[PBEsol+DMFT] VNi [Cmmm]: largest lasting moment of a d shell in the paramagnet = 0.233 μB, largest instantaneous moment of a d shell = 1.911 μB, mass enhancement of the quasiparticles = 1.395
[DFT (LDA)] In4GaAl2N7 [Cm], Hg substituting for In (site 1 of 4), 1 in 8 (remark: doubtful): computed widest gap near the Fermi level = 0.427 eV
[N12] Lu2O3 [R-3c], (0001) surface, 9.8 Å film (remark: doubtful: it includes the strain energy of another functional's geometry): surface energy = 1.6 J/m²
[RS-DDH] Lu4Zr3O12 [P-1], Sc substituting for Zr (site 2 of 2), 1 in 6: computed widest gap near the Fermi level = 5.368 eV, computed gap between filled and empty levels = 0.969 eV, net spin moment of the cell = 1 μB, largest spin moment on one atom = 0.399 μB
[r2SCAN+SOC] (0 1 0) Pt3Si surface [C2/m, #12], 3.9 Å film: density of states within about 0.2 eV of the Fermi level = 0.622 states/eV per atom
[DFT (r2SCAN)] Pt14FeMo [P4/mmm, #123], neutral Mo-on-Pt antisite (site 3 of 5), 32-atom cell: density of states within about 0.4 eV of the Fermi level = 0.898 states/eV per atom, spin polarisation near the Fermi level = -0.80 %, largest spin moment on one atom = 3.604 μB
[PET-OMat-S (machine-learned potential)] C11b AlCr2 [I4/mmm, #139], Ni substituting for Cr, 1 in 18: substitution energy = -0.1 eV
[hybrid DFT (HSE06)] InTi2N MAX phase, Pd substituting for In, 1 in 8: density of states within about 0.4 eV of the Fermi level = 0.376 states/eV per atom
[DFT (r2SCAN)] In3CuAu6 [R-3, #148]: lattice constant a = 11.89 Å, lattice constant c = 9.270 Å
[DFT (r2SCAN)] AuVTi2 [P42/mmc, #131], neutral Ti vacancy, 32-atom cell: density of states within about 0.4 eV of the Fermi level = 0.899 states/eV per atom, spin polarisation near the Fermi level = 4.33 %, net spin moment of the cell = 5.669 μB, largest spin moment on one atom = 1.004 μB
[DFT (r2SCAN)] MnMoP2 [P63/mmc] (remark: doubtful): lowest optical phonon at the zone centre (negative if imaginary) = 125.7 cm⁻¹
[DFT (r2SCAN)] Sr2CoNbO6 [Fm-3m], As substituting for O, 1 in 24: substitution energy = 7.7 eV
[DFT (r2SCAN)] Mn2MgP2O8F2 [P-1, #2], neutral Mn vacancy (site 2 of 2), 30-atom cell: net spin moment of the cell = 3 μB, largest spin moment on one atom = 3.385 μB
[DFT (r2SCAN)] (1 1 0) Ni3Co2 surface [I4/mmm, #139], 3.4 Å film (remark: doubtful: it includes the strain energy of another functional's geometry): surface energy = 2.5 J/m²
[DFT (r2SCAN)] Pt6VTa [P4/mmm, #123], Nb substituting for vanadium, 1 in 4: lattice constant a = 3.954 Å, lattice constant c = 7.895 Å, mean distance from the doped site to its 12 nearest neighbours = 2.792 Å, change in volume per atom = 0.645 %
[optB88-vdW] SnZr2HfSe8 [P-3m1, #164], neutral Sn-on-Hf antisite, 48-atom cell, from the pure elements (remark: doubtful: it includes the strain energy of another functional's geometry): defect formation energy = 3.6 eV